DFT results

PBE0 run on monoclinic HfO2 (P21/c), Al on Hf's site next to La on Hf's site (remark: the host may rearrange around Al_Hf–La_Hf(0)) finished: binding energy (positive if they attract) (Al_Hf(0) + La_Hf(0) → Al_Hf–La_Hf(0)) = 2.11 eV